First-principles data

GeO2(100) (P42/mnm) on BaHBr(001) (P4/nmm) by r2SCAN+rVV10 => work of separation 0.57 J/m², shortest distance across 2.80 Å, interface dipole 0.84 eV
Gd3Si5 on InP(110) by r2SCAN with HSE06 band edges (remark: this method failed a lab check: a barrier's change between two contacts on one III–V crystal; this method failed a lab check: a barrier's change between two nitrides or other such compounds on Si or Ge; 4f levels left out) => electron barrier -0.09 eV, hole barrier 1.42 eV
Pt(111) on AlF3(10−10) (rhombohedral trifluoride structure) by r2SCAN+rVV10 with HSE06 band edges => electron barrier 3.39 eV
interface between a-Dy0.7Y0.3O1.5 and GaN by r2SCAN meta-GGA (remark: a learned potential made the glass) => insulator density 7.115 g/cm³, insulator's optical permittivity 3.775
P4/nmm TaMoN(001) on F-43m AlSb(100) by r2SCAN+rVV10 with HSE06 band edges (remark: this method failed a lab check: a barrier's change between two metals on one substrate) => electron barrier 1.03 eV, hole barrier 0.53 eV
interface between a-B0.8Sc0.2O1.5 and 4H-SiC by r2SCAN with hybrid band edges (remark: a learned potential made the glass; this method failed a lab check: barrier for electrons) => electron barrier 2.862 eV
W(110) (Im-3m) deposited on SrCN2(01-12) (R-3m) by r2SCAN+rVV10 with HSE06 band edges (remark: this method failed a lab check: a barrier's change between two metals on one substrate) => electron barrier 1.51 eV, hole barrier 2.90 eV
film of HfO2(010) (Pbca) on La2Si2O7(011) (P21/c) by r2SCAN+rVV10 with HSE06 band edges => valence offset (film less substrate) -1.99 eV, conduction offset (film less substrate) -2.93 eV